First-principles data

| crystal | symmetry | system | theory | remark | result |
|---|---|---|---|---|---|
| amorphous indium gallium zinc oxide with an atomic ratio of In:Ga:Zn = 1:2:1 | - | O atom (bonded to 2 Ga and 1 Zn; to 3 Ga and 1 Zn without the defect; 1.68 Å from the defect) at an O vacancy holding two H (charge +2; as one H on metal and a hydroxyl; the missing O was bonded to 2 In, 1 Ga and 1 Zn; nearest metals Zn at 2.0 Å, Ga at 2.1 Å, In at 2.5 Å, In at 2.9 Å and Ga at 3.2 Å) | HSE06 on r2SCAN geometries | such values missed their lab check; a learned potential made the glass | oxygen-17 quadrupolar coupling C_Q 6.03 MHz |
| low-density amorphous structure of InGaZnO4 at 5.24 grams per cubic centimetre | - | O atom (bonded to 1 Ga and 2 Zn at 1.88 to 2.01 Å), defect-free, quenched sample 2 | r2SCAN | such values missed their lab check; a learned potential made the glass | oxygen-17 quadrupolar coupling C_Q 3.17 MHz; electric-field-gradient (EFG) asymmetry η 0.41 |
| CH3C(C)CH3* → CH3C(C)CH2* + H* on Ru(10-11) | - | - | optB88-vdW//rev-vdW-DF2 | not checked against measurements | energy change of the surface reaction, each species adsorbed on its own -0.34 eV |
| the reaction Si2H6* + F* → SiH3SiH2* + HF* on Mo(110) precovered with 10.7 F per nm² | - | 1.12 nm² cell | r2SCAN+rVV10//rev-vdW-DF2 | not checked against measurements; the layer rearranges into a higher form than its reference, and a lower one may exist; an adsorbed state may be short-lived; it may split as it lands; the layer has a lower arrangement that the search missed | energy change of the surface reaction, each species adsorbed on its own -0.85 eV |
| Al | Fm-3m | Cu on Al's site at the coherent twin boundary on (111) | r2SCAN (VASP) | this method missed its lab check | change in fault energy per 1% of sites, estimated for a dilute random solid solution 1.6 mJ/m² |
| polar o-phase (Pca21) HfO2 (001) film with 3 layers of metal ions and vacuum on both sides | - | polar axis c, bare | r2SCAN+rVV10 | not checked against measurements | polymorph energy of the bulk from which the slab was cut, measured from the monoclinic (P21/c) bulk 44.8 meV per cation |
| gaseous Se(OMe)⁻ | - | singlet, anion of: methoxoselenium | ωB97X-D3(BJ) | - | interatomic distance d(Se-O) 1.877 angstrom |
| reaction Al(C2H5)(Cp)* → Al(Cp)* + C2H5* on Al-terminated Al3Ta(110) | - | - | RPBE//rev-vdW-DF2 | this method puts whole depositions too far uphill | energy change of the surface reaction, each species adsorbed on its own 0.01 eV |
| amorphous Ga2O3 | - | O atom (bonded to 3 Ga; 3.55 Å from the defect) (the lower in coupling of 2 such) at interstitial H (charge +1; as a hydroxyl; nearest metals Ga at 2.4 Å, Ga at 2.5 Å, Ga at 2.6 Å, Ga at 2.6 Å and Ga at 2.7 Å) | HSE06 on r2SCAN geometries | such values missed their lab check; a learned potential made the glass | oxygen-17 quadrupolar coupling C_Q 5.79 MHz |
| gaseous SeH(vinyl) | - | name: hydrido(vinyl)selenium | ωB97M-V//ωB97X-D3(BJ) | - | energy of the optimised cation relative to the vertically ionised molecule -0.10 eV |
| amorphous Si3N4 with 4.3 NH2 and 4.3 NH per nm² | - | etch step (*N)2(*NH)Si(NH2) + HF(g) → (*N)2(*NH)SiF + NH3(g) (HF replacing NH2), at the Si that starts bonded to N at 1.71, N at 1.71, N at 1.81 and N at 1.85 Å, whose 1.71 Å bond breaks, 1.16 nm² cell | transition-state theory on RPBE//r2SCAN+rVV10 | r2SCAN+rVV10 missed its lab check on barriers; its edge-sharing tetrahedra may be unusually reactive; one patch of a glass that a learned potential made; one site of one small amorphous model; other bonds change too; the surface is metastable, as it has a lower form | log10(r/s⁻¹) for barrier crossing per vacant site from the gas at 1 Torr and 25 °C -8.0; log10(r/s⁻¹) for barrier crossing per vacant site from the gas at 1 Torr and 250 °C -3.7; log10(r/s⁻¹) for barrier crossing per vacant site from the gas at 1 Torr and 600 °C -1.4 |
| Nb_Li defect at the (11-20) 180° domain wall in R3c LiTaO3 | - | the Y wall, charge +4, defect at (0.25, 0.25, 0.25) of the non-polar parent's rhombohedral cell, one defect per 81 Å² of wall | HSE06 on r2SCAN+rVV10 geometries | not checked against measurements | barrier to domain-wall motion in the defect-free reference, same wall area 0.099 eV |